DFT results

Hf$_{2}$TiSe$_{6}$ (C2/m, #12) / r²SCAN+D3(BJ) / average layer-to-layer distance: 6.148 Å
Bi$_{4}$SeS$_{5}$ (Pm, #6) / PBE+D3(BJ) / average layer-to-layer distance: 9.213 Å
ZnTiAs$_{2}$S$_{8}$ (C2, #5) / r²SCAN+D3(BJ) / average layer-to-layer distance: 6.100 Å
FeNbTe3 (P21/m) / PBE+D3(BJ) / average layer-to-layer distance: 6.764 Å
TiSn$_{2}$Se$_{6}$ (C2/m, #12) / PBE+D3(BJ) / average layer-to-layer distance: 5.830 Å
TiSnSe$_{4}$ (C2/m, #12) / PBE+D3(BJ) / average layer-to-layer distance: 5.801 Å
HfSnS3Se (Cm) / PBE+D3(BJ) / average layer-to-layer distance: 5.857 Å
Pt3S2Se4 (C2/m) / PBE+D3(BJ) / average layer-to-layer distance: 4.790 Å
AuAsP$_{2}$Se$_{7}$ (C2, #5) / PBE+D3(BJ) / average layer-to-layer distance: 5.824 Å
Bi4SSe5 (Pm) / PBE+D3(BJ) / average layer-to-layer distance: 9.447 Å
Ga$_{2}$TeSe (Cm, #8), two-dimensional (2D) nanosheet, thickness of 2 layers / PBE+D3(BJ) (remark: doubtful) / average layer-to-layer distance: 5.703 Å
ZrTiN$_{2}$Cl$_{2}$ (P2/m, #10) / PBE+D3(BJ) / average layer-to-layer distance: 9.084 Å
TaNbSe$_{2}$Te$_{2}$ (Cm, #8) / PBE+D3(BJ) / average layer-to-layer distance: 6.572 Å
WMoS$_{2}$Te$_{2}$ (Cm, #8) / r²SCAN+D3(BJ) / average layer-to-layer distance: 6.528 Å
Sn$_{3}$GeO$_{4}$ (P2$_{1}$, #4) / rev-vdW-DF2 / average layer-to-layer distance: 5.891 Å
As2Se3 (C2/m) / PBE+D3(BJ) / average layer-to-layer distance: 6.585 Å
SnGeSb4Te8 (C2/m) / rev-vdW-DF2 / average layer-to-layer distance: 13.70 Å
Sb4S3Te3 (Cm) / PBE+D3(BJ) / average layer-to-layer distance: 9.635 Å
ZrSnTe$_{4}$ (P2/m, #10) / PBE+D3(BJ) / average layer-to-layer distance: 6.327 Å
In$_{2}$SeS (Cm, #8) / PBE+D3(BJ) / average layer-to-layer distance: 8.186 Å
SnPtS$_{4}$ (P2/m, #10) / PBE+D3(BJ) / average layer-to-layer distance: 5.283 Å
Bi$_{2}$InSbTe$_{3}$Se$_{3}$ (Cm, #8) / PBE+D3(BJ) / average layer-to-layer distance: 9.731 Å
InGaTe$_{2}$ (Pm, #6) / PBE+D3(BJ) / average layer-to-layer distance: 8.470 Å
VCrP2Se8 (C2) / r²SCAN+rVV10 / average layer-to-layer distance: 6.436 Å
NbHfSe$_{2}$Te$_{2}$ (P2/m, #10) / rev-vdW-DF2 / average layer-to-layer distance: 6.573 Å
Y2C2IBr (Cm) / PBE+D3(BJ) / average layer-to-layer distance: 10.05 Å